Calculated properties

At the DFT-r2SCAN level, a (001)-oriented surface of COTi2 (#141) shows a work function of 3.2 eV.